{"compound": "La3Pd2Ag", "space_group": "R-3c", "system": "neutral silver-on-palladium antisite (AgPd), 24-atom supercell, referenced to the pure elements", "method": "DFT-r2SCAN", "E_f [eV]": 1.32}
{"compound": "SiO2 (silicon dioxide)", "space_group": "I-42d", "system": "gallium on the silicon site (GaSi), on 1 of 16 sublattice sites", "method": "DFT (LDA)", "total spin magnetic moment of the cell [Bohr magnetons]": 1, "maximum atom-resolved spin moment [Bohr magnetons]": 0.084}